Computed values

When AgIn6Sb (P4/mmm) is calculated with r2SCAN meta-GGA, the mean density of states in a window of roughly ±0.2 eV centred on EF is 0.434 states/eV per atom.
When hexagonal ReCoSi (P-62m, no. 189) is calculated with WC, the mean density of states in a window of roughly ±0.2 eV centred on EF is 0.854 states/eV per atom.
We ran DFT-LDA on Hf2PdAs4 (P-4m2) and found that its mean density of states in a window of roughly ±0.2 eV centred on EF is 0.351 states/eV per atom.
We ran DFT (PBEsol) on MoIr3 (I4/mmm) and found that its mean density of states in a window of roughly ±0.2 eV centred on EF is 0.851 states/eV per atom and its mean Fermi speed is 4.706 10⁵ m/s.
When rhombohedral Fe4CoIn2 (R-3m, no. 166) (+1.5% uniaxial strain along [0001]) is calculated with PBEsol+SOC, the mean density of states in a window of roughly ±0.2 eV centred on EF is 0.677 states/eV per atom, the maximum local spin moment is 2.428 μB and the maximum absolute m_orb over all atomic sites is 0.059 μB.
When AlMo5 (Cmmm) (-0.75% biaxial strain in the (010) plane) is calculated with HSEsol, the mean density of states in a window of roughly ±0.2 eV centred on EF is 0.624 states/eV per atom, the E_strain is 1.988 meV atom⁻¹ and the avg. in-plane stress (+ = tension) is -2.807 GPa.
We ran r2SCAN meta-GGA on rhombohedral Mn2NiMoO6 (R3, no. 146) (remark: doubtful) and found that its mean density of states in a window of roughly ±0.2 eV centred on EF is 0.412 states/eV per atom, its spin polarization near the Fermi level is -98.41 % and its maximum local spin moment is 4.247 μB.
We ran r2SCAN meta-GGA on Co4ZnSi3 (R3) (-0.8% biaxial strain in the (0001) plane) and found that its mean density of states in a window of roughly ±0.2 eV centred on EF is 0.235 states/eV per atom, its spin polarization near the Fermi level is -26.60 %, its maximum local spin moment is 0.675 μB, its E_strain is 1.942 meV atom⁻¹ and its avg. in-plane stress (+ = tension) is -3.519 GPa.
When Mg2RuCu (P4/mmm) (+1% biaxial strain in the (110) plane) is calculated with HISS, the mean density of states in a window of roughly ±0.2 eV centred on EF is 0.306 states/eV per atom, the mean Fermi speed is 6.077 10⁵ m/s, the E_strain is 1.736 meV atom⁻¹ and the avg. in-plane stress (+ = tension) is 1.832 GPa.
We ran r2SCAN meta-GGA on orthorhombic HfMnCoPt (Pmmm, no. 47) (remark: doubtful: it relaxed to a cell whose proportions differ from the given one's by over 8%) and found that its mean density of states in a window of roughly ±0.2 eV centred on EF is 0.457 states/eV per atom, its mean Fermi speed is 4.747 10⁵ m/s, its spin polarization near the Fermi level is 35.13 %, its Voigt–Reuss–Hill shear modulus is 73.08 GPa, its VRH Young's modulus is 190.4 GPa and its maximum local spin moment is 3.958 μB.
We ran r²SCAN+rVV10 on HfZrPtTe6 (P3m1) and found that its mean density of states in a window of roughly ±0.2 eV centred on EF is 0.228 states/eV per atom.
We ran DFT-LDA on tetragonal Mn4NiIr3 (I4/mmm, no. 139) and found that its mean density of states in a window of roughly ±0.2 eV centred on EF is 1.085 states/eV per atom, its spin polarization near the Fermi level is 11.02 %, its maximum local spin moment is 3.084 μB, its magnetocrystalline anisotropy K per atom (K > 0 for an easy axis) is 0.023 meV atom⁻¹, its magneto-crystalline anisotropy energy (MAE) per volume (positive values favour an easy axis) is 0.291 MJ/m³ and its M_orb for the most magnetic atomic species is 0.084 μB.